Simulation summary

TlCl₃ (thallium(III) chloride) (space group C2/m) / HISS / calculated electronic band gap at the HISS level: 3.84 eV / calculated Eg^dir − Eg (HISS): 0.15 eV
Ni₂Al₂Si (space group P3̄m1) / DFT (PBE) / volumetric mass density: 4.98 g cm⁻³ / ΔE vs. competing phases: -20 meV per atom / cohesive energy per atom: 4.75 eV per atom / total DOS at the Fermi energy: 0.26 per eV per atom
cubic magnesium hexafluorozirconate / DFT (PBE) / volumetric mass density: 2.90 g cm⁻³ / ΔE vs. competing phases: -64 meV per atom / cohesive energy per atom: 5.53 eV per atom
LaYSeS₂ (space group Cmc2₁), temperature: 300 / Boltzmann equation in PET-MAD, on a structure that the potential relaxed and DFT didn't / coherence fraction κC/κL at 300 K (MLIP, BTE): 4 % / relative contribution of four-phonon processes to the scattering of heat-carrying modes at 300 K, from the Boltzmann transport equation with a machine-learned potential: 8 % / phonon mean free path at 50% cumulative lattice thermal conductivity at 300 K (BTE, machine-learning potential): 17.7 nm